Computed values

tetragonal LaSi₂TaO₈ (I-4m2, tetragonal)
functional: SG4
volume per atom: 11.7 Å3/atom

triclinic CdGaAlSSe₃ (P1, triclinic), (001) biaxial strain, ε = -1%
functional: TM
volume per atom: 24.3 Å3/atom

hexagonal ScZn₂Al₃ (P6/mmm, hexagonal)
functional: DFT (PBEsol)
volume per atom: 17.0 Å3/atom

tetragonal HfSe₂ (I-42d, tetragonal)
functional: PET-MAD-S 1.6+D3(BJ) (machine-learned potential)
volume per atom: 31.6 Å3/atom

trigonal MgGeN₂ (P3m1, trigonal), -3% uniaxial deformation along [0001]
functional: DFT (r2SCAN)
volume per atom: 11.7 Å3/atom

tetragonal LaYNb₄Ru₆ (I4/mmm, tetragonal)
functional: hybrid DFT (HSE06)
volume per atom: 17.5 Å3/atom

cubic Ru₂Si (Fm-3m, cubic), pressurized to 4 GPa
functional: MS1
volume per atom: 14.3 Å3/atom

orthorhombic HfTiGe (Ima2, orthorhombic)
functional: DFT (PBEsol)
volume per atom: 17.4 Å3/atom

rhombohedral Y₂ZnGeO₆ (R3, rhombohedral)
functional: SevenNet-0 (machine-learned potential)
volume per atom: 11.9 Å3/atom

orthorhombic V₂Co₃Ni (Cmmm, orthorhombic), pressurized to 10 GPa
functional: PET-OMat-S (machine-learned potential)
volume per atom: 10.8 Å3/atom

tetragonal MnNi₂CuN (P4/mmm, tetragonal)
functional: DFT (PBEsol)
remark: not the ground state
volume per atom: 10.4 Å3/atom

tetragonal Ca₂LaSc (P4mm, tetragonal)
functional: HISS
volume per atom: 38.2 Å3/atom

rhombohedral AlRhF₆ (R-3, rhombohedral), +1.5% uniaxial deformation along [1-100]
functional: vdW-DF-C09
volume per atom: 10.7 Å3/atom

Ba3P2O2Se6 (P-3m1), -0.75% biaxial strain in the (0001) plane
functional: DFT (PBEsol)
volume per atom: 26.4 Å3/atom

hexagonal Ta₄GaGeC₂ (P-6m2, hexagonal)
functional: r²SCAN+D3(BJ)-ATM+SOC
volume per atom: 14.0 Å3/atom

BaZrP2O8 (P-3m1)
functional: SCAN
volume per atom: 15.2 Å3/atom